Simulation summary

crystal, symmetry, system, method, result
CrGe15Se8Te8, No. 1, -, r2SCAN, bulk modulus 28 GPa
delafossite CuLaO2, -, (01-12) face, r²SCAN+rVV10, ionization energy 4.14 eV
Ca47MoO16Sn16, No. 139, -, r2SCAN, bulk modulus 61 GPa
orthorhombic perovskite samarium scandate, -, -, r2SCAN, bulk modulus 177 GPa